Task: estimate the r²SCAN result for scandium titanium nickel silicide (ScTiNiSi2) (C2/m).
Answer: ħω_p (intraband, unscreened) 2.93 eV, lowest principal unscreened plasma frequency 2.60 eV, lowest plasmon excitation energy 17.66 eV, solar absorptivity of the opaque material 48 %, T_lum (film thickness 10 nm) 25 % and bandwidth of hyperbolic dispersion 0.00 eV

Task: estimate the r²SCAN result for NbMnRuIr (F-43m).
Answer: niobium 4d density of states at the Fermi energy per eV per niobium atom 0.18, manganese 3d density of states at the Fermi energy per eV per manganese atom 0.096, ruthenium 4d density of states at the Fermi energy per eV per ruthenium atom 0.11 and iridium 5d density of states at the Fermi energy per eV per iridium atom 0.078

Q: What does r²SCAN give for Y5Os2O12 (C2/m)?
A: The electron effective mass me* at 2° from a is 4.3 mₑ, the electron effective mass along [010] is 16 mₑ and the electron effective mass me* at 2° from the (001) normal is 22 mₑ.

Task: estimate the r²SCAN result for the Ca-Ni-Sn compound Ca3Ni2Sn7 (Cmmm).
Answer: reflectance (λ = 450 nm) 56 %, reflectance (λ = 550 nm) 48 %, reflectance (λ = 633 nm) 54 % and reflectance (λ = 650 nm) 55 %

Q: What does r²SCAN give for the Sc-Ir-Ga compound ScIrGa (P-62m)?
A: The wavelength of the reflectance dip is 580 nm and the reflectance R(λ_dip) is 37 %.

Q: What does r2SCAN+rVV10 give for C22H28N2O2S2 (C2)?
A: The NN C–H separation is 1.08 Å, the shortest C–C bond length is 1.39 Å, the NN C–O separation is 1.41 Å, the NN C–N separation is 1.46 Å and the NN C–S separation is 1.82 Å.

Task: estimate the r2SCAN+rVV10 result for ordered NaIn0.5Al0.5S2 (I-4).
Answer: G 10.4 GPa, elastic modulus 28.3 GPa, negative ratio of transverse to axial strain 0.36, ρ_calc 2.75 g/cm³, hydrostatic bulk modulus 27.3 GPa and AU 7.2

Q: What does r²SCAN give for yttrium rhodium gallium germanide (Y2Rh3GaGe4) (P-4m2)?
A: The ρ_calc is 7.88 g/cm³.

Task: estimate the r2SCAN+rVV10 result for Sr2CaBr6 (P42/mnm).
Answer: cell volume per atom 37 Å³ per atom

Q: What does r²SCAN give for calcium yttrium nitride (Ca3Y3N5) (P-1)?
A: The B0 is 92 GPa.

Q: What does r2SCAN+rVV10 give for cerium yttrium selenide (CeYSe3) (Cmcm)?
A: The magnetic moment per atom is 0.2 μB per atom.

Q: What does r2SCAN+rVV10 give for C13H9Fe2NO6S (P-1)?
A: The enthalpy of formation is -0.3 eV atom⁻¹.

Task: estimate the r2SCAN+U result for barium manganese fluoride (BaMnF6) (R-3m).
Answer: density-of-states mass of conduction electrons 7.5 mₑ, conduction-band effective DOS at 300 K 5.1e+20 per cm³, splitting between the lowest CB and the next like-spin CB 0.00 eV, energy offset to the CBM of the other spin channel 0.69 eV, effective mass (holes) 4.8 mₑ and hole DOS effective mass 6.6 mₑ

Task: estimate the r2SCAN+U result for CaFeV(P2O7)2 (P1).
Answer: mean atoms-in-molecules (AIM) basin volume for Ca 12.4 Å³, mean atoms-in-molecules (AIM) basin volume for Fe 7.8 Å³, mean atoms-in-molecules (AIM) basin volume for V 8.1 Å³, mean atoms-in-molecules (AIM) basin volume for P 2.8 Å³ and mean atoms-in-molecules (AIM) basin volume for O 15.8 Å³

Q: What does r²SCAN give for yttrium neptunium phosphide (Y4NpP5) (Immm)?
A: The magnetic moment per atom is 0.0 μB per atom.

Q: What does r²SCAN give for cobalt zirconium germanide (Co2ZrGe) (Fm-3m)?
A: The μ_0M_s is 0.42 T and the spin polarization at the Fermi level is 100 %.